Computed values

W-W contact between bcc (110) faces with interfacial F at 3.5 at/nm², listed from the bottom up, close-packed rows parallel by RPBE (remark: the same calculation in r2SCAN missed its lab check; an idealized interface; the parted faces rebuild) => W_sep at the weakest cut 3.82 J m-2
Σ53 (720)[001] symmetric tilt grain boundary in diamond-cubic Si by DFT (PBEsol) (remark: not checked against measurements) => ideal work of separation 2.51 J m-2
C11b-phase WSi2 bicrystal boundary of symmetric tilt type, with grain boundary plane (116) and rotation axis [1-10] by DFT (PBEsol) (remark: not checked against measurements) => ideal work of separation 4.66 J m-2
the Σ49 (853)[-111] symmetric tilt grain boundary in fcc Al by RPBE (remark: not checked against measurements) => ideal work of separation 1.27 J m-2
Σ7 (321)[-111] symmetric tilt grain boundary in diamond-cubic Ge by HSE06 hybrid DFT (remark: not checked against measurements) => ideal work of separation 1.78 J m-2
Σ13 (320)[001] symmetric tilt grain boundary in rock-salt HfN by RPBE (remark: not checked against measurements; the work of separation may be too high; may not be converged) => ideal work of separation 1.83 J m-2
(30-31) symmetric tilt boundary about the [1-210] axis in hexagonal close-packed Zr by r2SCAN meta-GGA (remark: not checked against measurements; r2SCAN puts another bulk phase lower; a lower structure may exist; the work of separation may be too high; may not be converged; may depend on the cell's size) => ideal work of separation 3.12 J m-2
Σ93 (825)[11-2] symmetric tilt grain boundary in fcc Ir by RPBE (remark: not checked against measurements) => ideal work of separation 3.71 J m-2
junction of one Al-terminated and one Al2-terminated θ-CuAl2(110) electrode separated by a layer of Si with an areal density of 8.2 atoms nm⁻², listed from the bottom up, close-packed rows parallel by r2SCAN meta-GGA (remark: this method missed its lab check; an idealized interface; the parted faces rebuild) => W_sep at the weakest cut 1.57 J m-2
hcp Ru(0001) / 7.2 F atoms per nm² / CsCl-type RuAl(110) junction, listed from the bottom up, matched at 15:8 surface cells, strained by up to 2%, close-packed rows parallel by r2SCAN meta-GGA (remark: this method missed its lab check; an idealized interface; the parted faces rebuild; a lower structure may exist) => W_sep at the weakest cut 2.65 J m-2
the Σ33 (441)[1-10] symmetric tilt grain boundary in rock-salt MgO by DFT (PBEsol) (remark: not checked against measurements) => ideal work of separation 1.91 J m-2
β-Sn symmetric tilt GB (rotation axis [1-10], GB plane (221)) by r2SCAN meta-GGA (remark: not checked against measurements; r2SCAN puts another bulk phase lower; the work of separation may be too high; the boundary is a wide layer) => ideal work of separation 0.80 J m-2
hcp Ru(0001) / 7.3 O atoms per nm² / CsCl-type NiAl(110) junction, listed from the bottom up, matched at 13:7 surface cells, strained by up to 1.1%, close-packed rows parallel by RPBE (remark: the same calculation in r2SCAN missed its lab check; an idealized interface; the parted faces rebuild; a lower structure may exist) => W_sep at the weakest cut 2.08 J m-2
(212) twin boundary in rutile SnO2 by HSE06 hybrid DFT (remark: not checked against measurements) => ideal work of separation 2.30 J m-2
the (21-32) twin boundary in WC-type MoP by r2SCAN meta-GGA (remark: not checked against measurements) => ideal work of separation 2.66 J m-2
Σ43 (761)[-111] symmetric tilt grain boundary in fcc Cu by DFT (PBEsol) (remark: not checked against measurements) => ideal work of separation 3.19 J m-2
Σ5 (001) twist grain boundary in fluorite NiSi2 by RPBE (remark: not checked against measurements; a lower structure may exist) => ideal work of separation 1.82 J m-2
Σ15 (5-12)[11-2] symmetric tilt grain boundary in fcc Ag by DFT (PBEsol) (remark: not checked against measurements) => ideal work of separation 1.79 J m-2
bcc Mo Σ13(320)[001] symmetric tilt GB by r2SCAN meta-GGA (remark: not checked against measurements) => ideal work of separation 4.63 J m-2
the Σ17 (334)[1-10] symmetric tilt grain boundary in bcc Ta by DFT (PBEsol) (remark: not checked against measurements; a lower structure may exist; may depend on the cell's size) => ideal work of separation 4.62 J m-2
(210) twin boundary in C54-structured TiSi2, with a the shortest axis and c the longest by DFT (PBEsol) (remark: not checked against measurements) => ideal work of separation 2.99 J m-2
β-Ga2O3 (100)-TB by DFT (PBEsol) (remark: not checked against measurements) => ideal work of separation 1.19 J m-2
Σ = 3 [1-10] (110)//(114) asymmetrical tilt boundary in NaCl-type ZrN by DFT (PBEsol) (remark: not checked against measurements; the cut leaves faces that lie above the crystal's plain ones) => ideal work of separation 4.30 J m-2
8 O atoms/nm² at the interface between Os2Al3-type Ru2Al3(110) and Os2Al3-type Ru2Al3(110), listed from the bottom up, close-packed rows parallel by RPBE (remark: the same calculation in r2SCAN missed its lab check; an idealized interface; a lower structure may exist) => W_sep at the weakest cut 2.00 J m-2
asymmetric Σ3 (55-1)/(117) tilt boundary about [1-10] in face-centred cubic rhodium by r2SCAN meta-GGA (remark: not checked against measurements) => ideal work of separation 4.31 J m-2
the hcp Ru(0001) / 7.1 O atoms per nm² / fcc Rh(111) junction, listed from the bottom up, strained by up to 0.3%, close-packed rows parallel by r2SCAN meta-GGA (remark: this method missed its lab check; an idealized interface; the parted faces rebuild; it has moments that may be an artifact) => W_sep at the weakest cut 2.63 J m-2
the L12 Al3Sc(111) / 3.5 C atoms per nm² / L12 Al3Sc(111) junction, listed from the bottom up, close-packed rows parallel, the two leads aligned by r2SCAN meta-GGA (remark: this method missed its lab check; an idealized interface; a lower structure may exist) => W_sep at the weakest cut 2.45 J m-2
Σ7 (321)[-111] symmetric tilt grain boundary in rock-salt TaC by RPBE (remark: not checked against measurements) => ideal work of separation 3.27 J m-2
bcc Mo(110) / 7.2 Cl atoms per nm² / hcp Ru(0001) junction, listed from the bottom up, matched at 14:15 surface cells, strained by up to 1.4%, each crystal's close-packed rows turned from the last one's by 11° by RPBE (remark: the same calculation in r2SCAN missed its lab check; an idealized interface; a lower structure may exist) => W_sep at the weakest cut 1.40 J m-2
Σ7 (0001) twist grain boundary in hcp Re by DFT (PBEsol) (remark: not checked against measurements; the work of separation may be too high; may not be converged) => ideal work of separation 5.01 J m-2
the Σ9 (114)[1-10] symmetric tilt grain boundary in CsCl-type RuAl by DFT (PBEsol) (remark: not checked against measurements) => ideal work of separation 4.10 J m-2
(31-42) twin boundary in WC-type TaN by RPBE (remark: not checked against measurements; a lower structure may exist; may not be converged; the cut leaves faces that lie above the crystal's plain ones) => ideal work of separation 2.96 J m-2